Computed values

Formula & Space group & System & Theory & Remark & Result \\
\hline
Ga5Al3Se7S & P3m1 & - & HSE06+D3 & doubtful & effective mass of electrons 0.27 m_0 \\
YbFe$_2$O$_4$ & R$\bar{3}$m, #166 & - & PBEsol+SOC & 4f moments left out & density of states within about 0.2 eV of the Fermi energy 0.714 states/eV per atom; highest spin magnetic moment among all atomic sites 3.384 Bohr magnetons; highest atom-resolved orbital moment m$_L$ in absolute value 0.075 Bohr magnetons \\
C$_{10}$H$_6$O$_2$ & P$\bar{1}$, #2 & - & DD-r²SCANH & - & calculated bandgap 5.0 eV \\
Al$_6$P$_3$AsSb$_2$ & P3m1, #156 & - & r2SCAN & - & formation energy -0.5 eV/atom \\
In$_2$Al$_5$As$_6$P & R3m, #160 & - & WC & doubtful & effective mass of electrons 0.34 m_0 \\
PtTeSe & P$\bar{3}$m1, #164 & - & LDA & - & calculated bandgap 0.0 eV \\
Y$_6$CP$_2$S$_3$ & C2/m, #12 & +4.5% shear strain between [100] and [010] & r2SCAN & - & mean NN distance 2.665 Å; minimum distance from S to its nearest neighbors 2.758 Å; distance from S to its farthest first-shell neighbor 2.985 Å \\
Nb3Cr8Zn & P3m1 & - & PBEsol & - & ρ 7.976 g cm⁻³; mean NN distance 2.519 Å; lattice parameter a 4.827 Å; c 7.841 Å; mean first-shell distance ⟨R⟩ for the Cr site 2.606 Å \\
Ta$_4$MgC$_2$As & P$\bar{6}$m2, #187 & - & r2SCAN & - & compression modulus 156 GPa \\
HfGe$_2$SiO$_8$ & Immm, #71 & - & SevenNet-0+D3(BJ) (machine-learned potential) & - & formation energy -2.4 eV/atom \\
ZrTiVS$_6$ & Cm, #8 & on the lattice of ZrTiVSe6 & rVV10 & - & density of states within about 0.2 eV of the Fermi energy 0.356 states/eV per atom; degree of spin polarisation around E$_F$ 99.16 %; highest spin magnetic moment among all atomic sites 0.999 Bohr magnetons \\
Sc$_2$Ni$_3$ & Cmce, #64 & - & OFR2 & - & cell volume per atom 15 Å^3/atom \\